- Ru5Co in R32, neutral O interstitial, 24-atom cell: DFT (LDA) density of states N(E) averaged over approximately E$_{F}$ ± 0.4 eV 0.934 states/eV per atom